Simulation summary

We ran DFT-r2SCAN on Zn substituting for Ga (site 2 of 2) in Sc9Ga3O2 (space group P-3m1) (1 in 6) and found that its energy of substitution is 0.72 eV.

We ran TM on Si(C) in Nb2CN (space group P-6m2, #187) (1 in 8) (remark: doubtful: it includes the strain energy of another functional's geometry) and found that its energy of substitution is 3.79 eV.

When Cr(Ca) (11-fold site) in Ca3SiO (space group Imma, #74) (1 in 18) is calculated with r2SCAN+rVV10, the energy of substitution is 2.47 eV.

When As(Se) (next to 3 Ta) in MoTaS3Se (space group P3m1, #156) (1 in 6) is calculated with SevenNet-l3i5 (machine-learned potential) (remark: doubtful: it includes the strain energy of another functional's geometry), the energy of substitution is 0.84 eV.

When Hf(Y) in NiIrY2 (space group Fm-3m, #225) (1 in 16) is calculated with DFT-HSE06 (remark: doubtful: it includes the strain energy of another functional's geometry), the energy of substitution is -0.14 eV.

We ran r2SCAN+SOC on Si(Al) in Sn3AlZr5 (space group P63/mcm, #193) (1 in 4) and found that its energy of substitution is -1.09 eV.

We ran DFT-HSE06 on Se(O) in OsYRa2O6 (space group Fm-3m, #225) (1 in 18) (remark: not the ground state; doubtful: it includes the strain energy of another functional's geometry) and found that its energy of substitution is 4.57 eV.

When Zr(Nb) (site 1 of 2) in IrNb (space group Pmma, #51) (1 in 12) is calculated with DFT-HSE06, the energy of substitution is -0.18 eV.